First-principles data

r2SCAN run on monoclinic BaYb2Mo4O16 (C2/c) finished: molybdenum 4d occupation number per atom = 3.4, normalized first moment of the occupied Mo 4d projected density of states about the VBM = -3.91 eV, oxygen 2p occupation number per atom = 4.8, normalized first moment of the occupied O 2p projected density of states about the VBM = -2.22 eV
r2SCAN run on TlRu2O8 (C2/m) finished: product of resistivity and electron mean free path along the least favourable axis = 73.9 ×10⁻¹⁶ Ω m², spin polarization of the current = 99 %
HSE06 run on Na2MgSi (P63/mmc) finished: theoretical minimum direct energy gap = 0.56 eV, bandgap calculated with spin–orbit coupling (SOC) = 0.37 eV
r2SCAN run on trigonal NpAm2O6 (P-3m1) finished: magnetization M = 1.44 μB per atom
r2SCAN+rVV10 run on FrAuPo2 (P4/mbm) finished: electron eff. mass (ab plane) = 1.8 m0, electron effective mass along c = 0.21 m0
r2SCAN run on monoclinic Pd2AgAl8 (C2/m) finished: product of resistivity and electron mean free path along the least favourable axis = 20.4 ×10⁻¹⁶ Ω m²
r2SCAN run on cubic YCu6O8Cl (Fm-3m) finished: EFG tensor eigenvalue Vzz for Y = 0.98 ×10²¹ V/m², EFG asymmetry parameter η at the Y site = 0.83, EFG tensor eigenvalue Vzz for Cu = -6.76 ×10²¹ V/m², EFG asymmetry parameter η at the Cu site = 0.15, Cu quadrupolar coupling magnitude = 35.9 MHz, highest ν_NQR(Cu) = 18.0 MHz
r2SCAN+rVV10 run on tetragonal Ba2Ca2P2O (I4/mmm) finished: EFG tensor eigenvalue Vzz for Ba = -1.71 ×10²¹ V/m², EFG asymmetry parameter η at the Ba site = 0.00, Ba quadrupolar coupling magnitude = 9.78 MHz, highest ν_NQR(Ba) = 4.89 MHz, EFG tensor eigenvalue Vzz for Ca = -5.36 ×10²¹ V/m², EFG asymmetry parameter η at the Ca site = 0.08
r2SCAN+U run on Mn6(P3O10)(P2O7)2 (P21/m) finished: NN P–O separation = 1.49 Å, NN Mn–O separation = 2.03 Å
r2SCAN run on tetragonal CaLaPd5Sn2 (P4/mmm) finished: D(EF) = 0.40 per eV per atom
r2SCAN run on Ba3Gd(BO3)3 (R-3) finished: opposite-spin valence band edge below the VBM = 0.06 eV, energy separation between the spin-up and spin-down conduction band minima = 0.70 eV
r2SCAN+rVV10 run on triclinic C16H12Cl2O2S (P-1) finished: atomic volume = 10.6 Å³/atom
r2SCAN run on rhombohedral PdPt4Se8 (R-3m) finished: absorptive part of the interband relative permittivity at 3 eV = 10, absorptive part of the interband relative permittivity at 5 eV = 4.7
r2SCAN run on orthorhombic MgPt2 (Cmcm) finished: product of resistivity and electron mean free path along the least favourable axis = 18.8 ×10⁻¹⁶ Ω m²
r2SCAN run on trigonal Mg4Pd2Ag3 (P-3m1) finished: elastic stiffness C11 = 143 GPa, elastic stiffness C12 = 69.8 GPa, elastic stiffness C13 = 48.2 GPa, elastic stiffness C33 = 154 GPa, elastic stiffness C44 = 23.8 GPa, elastic stiffness C14 = -25.9 GPa
r2SCAN run on hexagonal HfFe3B2 (P6/mmm) finished: spectral width of the hyperbolic regime = 0.00 eV, ⟨ε2^inter⟩ (800–2500 nm) = 32